Task: estimate the r2SCAN result for L12 Ni3Ge [Pm-3m] (remark: doubtful).
Answer: DOS within ~0.2 eV of E_F 0.582 states/eV per atom and mean magnitude of the group velocity on the Fermi surface 1.517 10⁵ m/s

Task: estimate the HSE06 result for Cd3HgS2Te2 [R3m].
Answer: cell volume per atom 30.2 Å^3/atom

Q: What does PET-OMAD-S (machine-learned potential) give for MoSi2-type Au2Al [I4/mmm] (+3% biaxial strain in the (110) plane)?
A: The lowest zone-center optical phonon frequency (negative if imaginary) is 59.32 cm⁻¹.

Q: What does HSE06 give for Mg4Te3Se [Amm2]?
A: The theoretical bandgap energy is 2.76 eV.